First-principles data

| compound | space group | functional | remark | formation energy from the elements [eV per atom] | measured |
|---|---|---|---|---|---|
| La3S4 | Cmmm | PBEsol | - | -2.12 | La3S4 (I-43d): formation enthalpy = -401 kcal/mol, or -2.48 eV/atom (298 K) |
| AuSn$_{2}$Bi | P4/mmm, no. 123 | BLYP | - | 0.13 | - |
| LaNiCuSi$_{2}$ | P4/nmm, no. 129 | r2SCAN | - | -0.71 | - |
| HfZr$_{2}$S$_{3}$Se$_{3}$ | R3, no. 146 | MS1 | doubtful: it includes the strain energy of another functional's geometry | -1.52 | - |
| TiMo$_{2}$Si$_{2}$C$_{5}$ | P3m1, no. 156 | OFR2 | - | 0.04 | - |
| Mn2Al3Ga3 | P2/m | PET-OMat-S (machine-learned potential) | - | -0.13 | - |
| Y$_{4}$CoRhPd | P2/m, no. 10 | SevenNet-l3i5 (machine-learned potential) | - | -0.56 | - |
| Ga$_{3}$NSb$_{2}$ | P3m1, no. 156 | HSE06 | doubtful: it includes the strain energy of another functional's geometry | 0.15 | - |
| CoNi$_{2}$In$_{3}$ | P$\bar{3}$m1, no. 164 | RPA@PBEsol | doubtful: it includes the strain energy of another functional's geometry | -0.05 | - |
| Ni$_{3}$AgCuIn$_{3}$ | Pmm2, no. 25 | r2SCAN | - | 0.06 | - |
| In$_{2}$CN$_{2}$O$_{2}$ | P6$_{3}$/mmc, no. 194 | BEEF-vdW | - | -0.68 | - |
| Ba2CaMoO6 | C2/m | PBEsol | - | -2.76 | - |